Calculated properties

CaPbO2S (P4mm) by LAK → density of states within about 0.2 eV of the Fermi energy 0.121 states/eV per atom